TASK on r2SCAN geometries predicts that bulk InAs (F-43m) in which 3.7% of the indium sites are occupied by cadmium (impurity density 6.6×10²⁰ cm⁻³) (periodic impurity array (q = 0), undoped r2SCAN+rVV10 latt. params., w/o SOC) (remark: not checked against measurements) has a M<sub>rms</sub>·V<sub>cell</sub> for dopant scattering of holes (q = 0.60 Å⁻¹, states 0.28 eV from E<sub>v</sub>) of 17 eV Å³.
TASK on r2SCAN geometries gives InP:C (F-43m, [C] = 1.2×10²¹ cm⁻³, 6.25% of the P sublattice) (periodic impurity array (q = 0), undoped r2SCAN+rVV10 latt. params., w/o SOC) (remark: not checked against measurements) a M<sub>rms</sub>·V<sub>cell</sub> for dopant scattering of holes (q = 0.76 Å⁻¹, states 0.25 eV from E<sub>v</sub>) of 18 eV Å³.
DFT-r2SCAN gives B-doped Si<sub>3</sub>Ge (P-4m2, 0.694% of Si sites substituted, 2.5×10²⁰ cm⁻³) (ordered alloy, periodic array of neutral dopants, site beside 4 Si, at the undoped r2SCAN lattice, site symmetry -42m, no spin-orbit coupling) (remark: not checked against measurements; another form is close in energy, and other methods may prefer it) a M<sub>rms</sub>·V<sub>cell</sub> for dopant scattering of holes (q = 0.40 Å⁻¹, states 0.08 eV from E<sub>v</sub>) of 86 eV Å³.
DFT-r2SCAN predicts that Ge:B (Fd-3m, [B] = 8.1×10²⁰ cm⁻³, 1.85% of Ge sites) (periodic arrangement of neutral dopant atoms, undoped bulk r2SCAN cell dimensions, without spin-orbit coupling, E<sub>CBM</sub> evaluated at L) (remark: not checked against measurements) has a M<sub>rms</sub>·V<sub>cell</sub> for dopant scattering of holes (q = 0.64 Å⁻¹, states 0.47 eV from E<sub>v</sub>) of 8 eV Å³.
DFT-r2SCAN predicts that 3C-SiC:In (F-43m, 0.926% of C sites, [In] = 4.5×10²⁰ cm⁻³) (neutral dopants arranged periodically, fixed undoped r2SCAN cell, without spin-orbit interaction) (remark: not checked against measurements) has a M<sub>rms</sub>·V<sub>cell</sub> for dopant scattering of holes (q = 0.48 Å⁻¹, states 0.05 eV from E<sub>v</sub>) of 76 eV Å³.
TASK on r2SCAN geometries predicts that crystalline silicon (Fd-3m) doped to 1.5×10²¹ cm⁻³ with substitutional indium (3.12 atomic percent) (neutral dopants arranged periodically, fixed undoped r2SCAN cell, without spin-orbit interaction) (remark: not checked against measurements) has a M<sub>rms</sub>·V<sub>cell</sub> for dopant scattering of holes (q = 0.82 Å⁻¹, states 0.32 eV from E<sub>v</sub>) of 160 eV Å³.
DFT-r2SCAN gives GaAs (F-43m) with Ge on 3.7% of the As sites (8.1×10²⁰ cm⁻³) (periodic array of neutral dopants, at the undoped r2SCAN lattice, no spin-orbit coupling) (remark: not checked against measurements) a M<sub>rms</sub>·V<sub>cell</sub> for dopant scattering of holes (q = 0.64 Å⁻¹, states 0.34 eV from E<sub>v</sub>) of 57 eV Å³.
r2SCAN on r2SCAN+rVV10 geometries predicts that 2H-WS2 (P63/mmc) with Nb on 2% of the W sites (3.7×10²⁰ cm⁻³) (bulk layered crystal, periodic array of neutral dopants, at the undoped r2SCAN+rVV10 lattice, no spin-orbit coupling) (remark: not checked against measurements) has a M<sub>rms</sub>·V<sub>cell</sub> for dopant scattering of holes (q = 0.46 Å⁻¹, states 0.34 eV from E<sub>v</sub>) of 110 eV Å³.